Calculated properties

CCSD(T) with measured sublimation enthalpies and rev-vdW-DF2's formation energy of the solid run on reaction Sc(MeCp)3(g) + 3 Al(CH3)3(g) → Al3Sc(s) + 9/2 cyclo[C(CH2)CHCHCHCH](g) + 21/2 H2(g) finished: ΔH_r at 298 K = 10.58 eV
r2SCAN+rVV10 run on ZrCl₄ on the GaN(0001) surface with three Cl atoms per four top-layer Ga, associative (non-dissociative) adsorption at 0.95 nm⁻² (remark: the slab has an unscreened polarization field; a bond of the surface opens) finished: surface distortion energy = 1.75 eV, adsorbate deformation energy = 1.40 eV, interaction energy of the deformed adsorbate and surface = -3.66 eV, nonlocal correlation contribution to the adsorption energy (dispersion) = -0.48 eV, ΔZPE_ads = 0.03 eV, maximum harmonic frequency of the adsorbate = 401 cm⁻¹
r2SCAN on HSE06 geometries run on 2H-aluminium nitride, Mn_Al, charge +1, spin 3/2, about Cs symmetry, nucleus: Al with 4 N at 1.87 to 1.93 Å, 3.15 Å from the atom with the most spin, mean of 2 alike (remark: the isotropic part lacks core polarization) finished: ²⁷Al isotropic hyperfine coupling constant = 9.60 MHz, axial part b of the aluminum-27 hyperfine interaction (A∥ = A_iso + 2b) = 0.95 MHz
a mean-field microkinetic model on optB88-vdW//rev-vdW-DF2 (worse than guessing on published processes) run on thermal ALD of CoSi on Co/Si-terminated CoSi(100) from Co2(CO)8, then SiH3N(CH3)2, doses: 10 Pa for 2 s then 100 Pa for 10 s, with 5 s purges (remark: this model missed its lab check; growth from the precursor alone may be false; the model has no sink for the precursor's carbon, so any that stays limits growth; saturation is unsure, as dense layers rebuild the surface; unlimited, CVD-like growth from an endless supply of gas, off the film's composition, with solid C favoured; not yet steady) finished: net areal density of Co atoms added per cycle at 300 °C = 1.2 atoms/nm², net areal density of Si atoms added per cycle at 300 °C = 2.3 atoms/nm²
r2SCAN ΔSCF on r2SCAN+rVV10 geometries run on amorphous Ta₂O₅ with a surface OH density of 4.7 nm⁻², C atom (in C9H24N3Zr; bonded to 2 H, N and C; one of 3 alike) of the adsorbed product of the step O-H* + Zr(NEtMe)4 → O-Zr(NEtMe)3* + HNEtMe, adsorption density 0.79 nm⁻² (remark: not checked against measurements; one small patch, and a learned potential made the glass; the surface is metastable, as it has a lower form; the product may have lower forms) finished: C 1s core-level shift (CLS) vs. gas-phase TEMAZ C bonded to 2 H, N and C = -0.72 eV, initial-state part of the C 1s shift (relative to C bonded to 2 H, N and C in gaseous Zr(NEtMe)4) = 0.25 eV, final-state (screening) part of the C 1s shift (relative to C bonded to 2 H, N and C in gaseous Zr(NEtMe)4) = -0.97 eV
r2SCAN meta-GGA run on a-InGaZnO₄ (cooling rate 3 K/ps), O atom (bonded to 1 In, 1 Ga and 1 Zn; 2.54 Å from the defect) at interstitial H (charge +1; as a hydroxyl; nearest metals Ga at 2.2 Å, Zn at 2.4 Å, Zn at 2.4 Å, Zn at 2.5 Å and In at 2.7 Å) (remark: such values missed their lab check; a learned potential made the glass) finished: NQCC C_Q for ¹⁷O = 4.43 MHz, electric field gradient asymmetry parameter = 0.10
RPBE//rev-vdW-DF2 run on RhCl on the Al/Rh-terminated (110) surface of RhAl at an initial Al(CH₃) coverage of 6.9 nm⁻², cell cross-section 1.01 nm^2 (remark: the same calculation in rev-vdW-DF2 missed its lab check on clean surfaces; an adsorbed state may be short-lived) finished: formation energy referenced to solid Rh and gas-phase HCl and H₂ = -1.43 eV, adsorption energy penalty vs. the clean surface (positive = weaker binding) = -1.46 eV
rev-vdW-DF2 run on reaction SiN(CH3)2* → N(CH3)2* + Si* on Ni/Si-terminated NiSi(010) (axes b < a < c) (remark: this method missed its lab check) finished: activation barrier relative to the adsorbed reactant = 0.25 eV
rev-vdW-DF2 run on CH3 adsorbed on Ru(10-15) precovered with 1.8 (EtCp) per nm², 1.69 nm² cell (remark: this method missed its lab check on clean surfaces) finished: chemisorption or physisorption energy (negative if bound) = -2.49 eV
HSE06 on r2SCAN+rVV10 geometries run on GaN in the flat-layer P6_3/mmc-type hexagonal structure (planarity imposed), with Sr on 16.7% and Ge on 16.7% of cation sites, zero external stress, random alloy modelled by one Ga₃₂Sr₈Ge₈N₄₈ SQS (remark: not checked against measurements) finished: E − E_wz = 447.1 meV per formula unit
LAK with a full core hole on r2SCAN geometries run on amorphous In-Ga-Zn-O (In:Ga:Zn = 1:1:2), O atom (of a hydroxyl; neighbours Ga at 1.90 Å (which has 4 O), Zn at 2.07 Å (5 O); H at 0.978 Å; 0.98 Å from the defect) at interstitial H (charge +1; as a hydroxyl; nearest metals Ga at 2.4 Å, Zn at 2.6 Å, Zn at 2.8 Å, Ga at 2.8 Å and In at 3.0 Å), broadened by 1 eV, energy scale aligned to the experimental peak of ZnO (remark: not checked against measurements; a learned potential made the glass) finished: cross-section at the top of the only O K-edge NEXAFS peak = 1.84 Mb
PBEsol at r2SCAN's lattice run on sapphire (aluminum(III) oxide), C_O–C_O center, charge 0, C1 symmetry, local vibrational mode: the only one, mainly a stretch of C-C (remark: its lab check passed, but had no case like this) finished: harmonic wavenumber ν̃ = 1203 cm⁻¹
r2SCAN meta-GGA run on amorphous InGaO_x (In/Ga = 1/1), O atom (bonded to 1 In and 2 Ga; 2.63 Å from the defect) at interstitial H (charge -1; as H on metal; nearest metals Ga at 1.5 Å, In at 2.3 Å, Ga at 3.2 Å, In at 3.3 Å and Ga at 3.3 Å) (remark: not checked against measurements; a learned potential made the glass; usually not the lowest form at this charge; without the cell's charged background, about 0.2 eV higher per unit of positive charge; with the core hole its sign may differ) finished: ΔE_B(O 1s, initial state) with respect to the pristine-film O average = -0.18 eV, initial-state ΔBE(O 1s) vs. the same atom without the defect = -0.67 eV
RPBE on rescaled r2SCAN geometries run on Os₂Al₃ (space group #139), unsupported 0.67-nm-thick nanosheet with (101) faces, made, 11 atomic planes thick, aluminum outermost on each side, initially 0.59 Å from the aluminum plane beneath, conduction along [010] at 300 K (remark: not checked against measurements) finished: ballistic conductance per unit width = 5.06 G₀/nm, ballistic conductance per unit area = 0.580 ×10¹⁵ S/m², ballistic conductance per area normalized to the bulk value = 1.08, conductivity normalised by its bulk value at the same constant τ = 0.587
r2SCAN on HSE06 geometries run on monoclinic ZrO2 (space group P21/c), Nb on Zr's site next to interstitial H, charge -1, spin 1/2, about C1 symmetry, nucleus: O with 3 Zr at 2.09 to 2.25 Å, 1 H at 2.16 Å and 1 Nb at 2.18 Å, 2.18 Å from the atom with the most spin finished: ¹⁷O NQCC = -1.38 MHz, Voronoi atomic spin population ρ = 0.025 electrons
LAK on r2SCAN geometries run on amorphous In-Ga-Zn-O (In:Ga:Zn = 3:1:1), Ga atom (bonded to 4 O; to 5 O without the defect; 2.11 Å from the defect) at an O vacancy (charge +2; the missing O was bonded to 2 In and 1 Ga; nearest metals Ga at 2.1 Å, In at 2.2 Å, In at 2.3 Å, In at 3.2 Å and Zn at 3.3 Å) (remark: such values missed their lab check; a learned potential made the glass; includes a lasting rearrangement of the glass; the sign means little, as η is near 1) finished: ⁷¹Ga C_Q = 7.8 MHz